CsRb$_{3}$Se$_{2}$ in P$\bar{4}$m2
functional: SevenNet-l3i5+D3(BJ) (machine-learned potential)
bulk modulus: 15 GPa

Nb$_{3}$MoRu$_{2}$ in Cmmm
functional: PET-OMat-S (machine-learned potential)
bulk modulus: 223 GPa